First-principles data

[PBEsol] Y2ZnIn (space group P4/mmm): density of states within about 0.2 eV of the Fermi level = 0.732 states/eV per atom, mean Fermi velocity = 3.163 10⁵ m/s
[DD-r2SCANH] carbon disulphide (CS2) (space group No. 64), at 0.5 GPa: calculated band gap = 5.37 eV
[TASK] MgPtO3 (space group P6322): calculated smallest direct gap = 2.644 eV
[r2SCAN] Ag2ZnGa2S5 (space group No. 8): shortest distance from Ag to its first shell of neighbours = 2.505 Å, longest distance from Ag to its first shell of neighbours = 2.556 Å
[HSE06] Sc2Cu2S5 (space group No. 84): calculated band gap = 0.00 eV
[HSE06] Ir3Co (space group No. 139), -2% uniaxial strain along [001]: calculated band gap = 0.00 eV
[HSE06] Ti2ReIr2CoAl2 (space group No. 115): calculated band gap = 0.00 eV
[r2SCAN] Ga2S2Se (space group No. 166) (remark: doubtful: it includes the strain energy of another functional's geometry): formation energy = -0.60 eV/atom
[HSE06] BaSn2Te3 (space group No. 164): volume = 35.9 Å³/atom
[HSE06] W2V2STe7 (space group No. 156), +2% biaxial strain in the (0001) plane: calculated band gap = 0.00 eV
[PBEsol] Pt4Cu3AgSb8 (space group No. 164): volume = 20.4 Å³/atom
[r2SCAN] SrPdBr6 (space group No. 148), +1% uniaxial strain along [1-100]: energy relative to the unstrained cell = 0.132 meV/atom, uniaxial stress, positive in tension = 0.169 GPa
[PBEsol] CsRbF4 (space group I41/amd): calculated band gap = 0.65 eV
[HSE06+D3] C12H8O2S (space group C2/c), at 0.5 GPa: calculated smallest direct gap = 3.773 eV
[EAM (force field)] Pd4Cu5 (space group No. 139) (remark: without LO-TO splitting): highest zone-center phonon = 210 cm-1
[PBEsol] Pd2Ni (space group I4/mmm), spins alternating (101) planes: volume = 13.3 Å³/atom